Computed values

When one impact of a neutral 25 eV Ar atom on Si(111):H (one H per top Si atom) after exchange of 7.8 H per nm² for F (incident along the normal, aimed at a point 0.1 Å from the highest Si atom, on a line that passes 0.10 Å from F 1.6 Å above the top and 0.10 Å from Si at the top, slab at 0 K) is calculated with RPBE on r²SCAN geometries (remark: not checked against measurements; one trajectory, not a mean), the ΔE from the pre-impact slab and free projectile to the relaxed slab and everything that left it, at rest is 7.27 eV.